With PW6B95-D3(BJ)//ωB97X-D3(BJ), we obtain for gas-phase ligand exchange between MoO$_2$I$_2$ and TiCl$_4$ to form MoO$_2$ClI and TiCl$_3$I (remark: not checked against measurements) an enthalpy of the singlet transition state for step 1 of 2 relative to the separated reactants at 298 K of 6.3 kJ/mol.

Calculations on the gas-phase ligand metathesis Cu(acac)2 + SiCl$_4$ → Cu(acac)Cl + SiCl$_3$OC(CH$_3$)(CHC(CH$_3$)(O)) (acac: acetylacetonate) with ωB97M-V//ωB97X-D3(BJ) (remark: not checked against measurements) yield an enthalpy of TS 1 of 2 at 298 K relative to the separated reactants, doublet surface of 37.7 kJ/mol.

With r²SCAN-D4//ωB97X-D3(BJ), we obtain for the gas-phase silylation reaction IrCl(CO)$_3$ + SiH$_2$Cl$_2$ → Ir(SiHCl$_2$)(CO)$_3$ + HCl (remark: not checked against measurements) an enthalpy of the singlet transition state for step 2 of 2 relative to the separated reactants at 298 K of 31.1 kJ/mol.

Calculations on the gas-phase silylation Ir(cod)Cp + SiH4 → Ir(SiH3)(cod) + CpH (cod: 1,5-cyclooctadiene) with PW6B95-D3(BJ)//ωB97X-D3(BJ) (remark: not checked against measurements; a lower saddle may exist) yield an enthalpy of the singlet transition state for step 1 of 2 relative to the separated reactants at 298 K of 97.0 kJ/mol.

With PW6B95-D3(BJ)//ωB97X-D3(BJ), we obtain for the homogeneous gas reaction in which RuCl4 oxidatively adds N2H4 to afford Ru(NH2)2Cl4 (remark: the same calculation in ωB97M-V missed its lab check on activation energies; a ground state's spin is unsure; spin-contaminated) an enthalpy of the transition state at 298 K relative to the separated reactants for step 2 of 2 on the triplet pathway of 40.4 kJ/mol.

With ωB97M-V//ωB97X-D3(BJ), we obtain for the gas-phase ligand exchange MoCp2Cl2 + AlH3 → MoHCpCl2 + AlH2Cp (remark: not checked against measurements; a lower saddle may exist) an enthalpy of the transition state at 298 K relative to the separated reactants for step 2 of 2 on the triplet pathway of 13.1 kJ/mol.

Calculations on the homogeneous gas reaction in which RhCl(PF3) oxidatively adds SiHCl3 to afford RhH(SiCl3)Cl(PF3) with PW6B95-D3(BJ)//ωB97X-D3(BJ) (remark: the same calculation in ωB97M-V missed its lab check on activation energies) yield an enthalpy of the transition state at 298 K relative to the separated reactants for step 2 of 2 on the triplet pathway of 38.8 kJ/mol.

With PW6B95-D3(BJ)//ωB97X-D3(BJ), we obtain for the gas-phase ligand exchange AlF3 + BBr3 → AlBrF2 + BBr2F (remark: not checked against measurements) an enthalpy of the singlet transition state for step 2 of 2 relative to the separated reactants at 298 K of -74.6 kJ/mol.